1. alpha-GeSe, Ge–Se antisite pair, charge: 0: r2SCAN+rVV10 formation energy of a close antisite pair 2.48 eV
2. SrPtIn2 [Cmcm, no. 63], In–Pt antisite pair, charge: 0: r2SCAN formation energy of a close antisite pair 1.54 eV
3. PrV2Al20 [Fd-3m, no. 227], Al–Pr antisite pair, charge: 0: r2SCAN formation energy of a close antisite pair 1.35 eV
4. Heusler ScCu2Ga [Fm-3m], Cu and Ga on each other's sites, charge: 0: r2SCAN formation energy of a close antisite pair 0.93 eV
5. LaNi2P2 [I4/mmm], La and Ni on each other's sites, charge: 0: r2SCAN (remark: ends as another defect, in which an exchanged atom lies far from the site that it was given) formation energy of a close antisite pair 4.83 eV
6. GeV4Se8 [I-4m2, no. 119], Ge–V antisite pair, charge: 0: r2SCAN formation energy of a close antisite pair 1.09 eV
7. AgGaTe2 [I-42d], Ag and Ga on each other's sites, charge: 0: r2SCAN+rVV10 formation energy of a close antisite pair 1.13 eV
8. Mg4Pt15Sb [P4/mmm], Mg and Sb on each other's sites, charge: 0: r2SCAN formation energy of a close antisite pair -0.32 eV
9. MnFe3Co4 [Im-3m, no. 229], Fe–Mn antisite pair, charge: 0: r2SCAN formation energy of a close antisite pair 0.00 eV
10. Ca2SnO4 [Pbam], Ca and Sn on each other's sites, charge: 0: r2SCAN formation energy of a close antisite pair 2.12 eV
11. Ca4Ru6O19 [I23], Ca and Ru on each other's sites, charge: 0: r2SCAN (remark: ends as another defect, in which an exchanged atom lies far from the site that it was given) formation energy of a close antisite pair 4.23 eV
12. Mo15S19 [P63/m, no. 176], Mo–S antisite pair, charge: 0: r2SCAN (remark: ends as another defect, in which an exchanged atom lies far from the site that it was given) formation energy of a close antisite pair 3.77 eV